DFT results

At the HSEsol level, cesium silver bismuth chloride double perovskite shows a calculated least direct gap of 3.77 eV, a density of 4.31 g/cm³ and an energy above competing phases of -14 meV/atom.